Computed values

formula & symmetry & method & calculated energy gap [eV] \\
\hline
MgZnSi$_4$O$_{10}$ & Amm2 & HSE03 & 5.3 \\
Si$_3$C$_5$ & P$\bar{4}$3m & GGA-PBEsol & 1.2 \\